Q: What does HSEsol give for Hf2CoN (space group Cmcm) (-2.4% uniaxial strain along [010], other dimensions held)?
A: The DOS within ~0.2 eV of E$_F$ is 0.324 states/eV per atom, the E$_{strained}$ − E$_{unstrained}$ is 9.328 meV atom⁻¹ and the σ (uniaxial, tension positive) is -9.619 GPa.

Task: estimate the WC result for tetragonal ZrNb$_2$N (zirconium niobium nitride) (space group P4/nmm) (remark: doubtful: the average over energy may be far from the value at the Fermi level itself, and can even change the other way).
Answer: DOS within ~0.2 eV of E$_F$ 0.739 states/eV per atom

Task: estimate the GFN1-xTB (tight binding) result for rhombohedral NbS$_2$ (niobium sulfide) (space group R$\bar{3}$m) (external pressure of 1.5 GPa).
Answer: DOS within ~0.2 eV of E$_F$ 1.047 states/eV per atom and mean carrier speed at the Fermi energy 2.091 10⁵ m/s

Task: estimate the rVV10 result for trigonal ZrTiSnSe$_6$ (zirconium titanium tin selenide) (space group P3m1) (ε_[0001] = +0.5%, uniaxial).
Answer: DOS within ~0.2 eV of E$_F$ 0.158 states/eV per atom, E$_{strained}$ − E$_{unstrained}$ 0.062 meV atom⁻¹ and σ (uniaxial, tension positive) 0.174 GPa

Task: estimate the HISS+SOC result for tetragonal intermetallic Ti$_3$Ir$_2$Pt (space group P4/mmm) (under biaxial strain of -1.2% in the (001) plane).
Answer: DOS within ~0.2 eV of E$_F$ 0.503 states/eV per atom, E$_{strained}$ − E$_{unstrained}$ 5.957 meV atom⁻¹ and half-trace of the in-plane stress tensor (compression negative) -5.598 GPa

Q: What does DFT-HSE06 give for orthorhombic Ba$_2$LiO$_3$ (barium lithium oxide) (space group Immm)?
A: The DOS within ~0.2 eV of E$_F$ is 0.590 states/eV per atom.

Q: What does DFT-r2SCAN give for rhombohedral Ni$_3$B (nickel boride) (space group R$\bar{3}$c)?
A: The DOS within ~0.2 eV of E$_F$ is 0.413 states/eV per atom.

Q: What does optB88-vdW give for cubic intermetallic ZrCu$_2$Ga (space group Fm$\bar{3}$m) (ε_[111] = -0.75%, uniaxial)?
A: The DOS within ~0.2 eV of E$_F$ is 0.307 states/eV per atom, the mean carrier speed at the Fermi energy is 7.283 10⁵ m/s, the E$_{strained}$ − E$_{unstrained}$ is 0.494 meV atom⁻¹ and the σ (uniaxial, tension positive) is -1.482 GPa.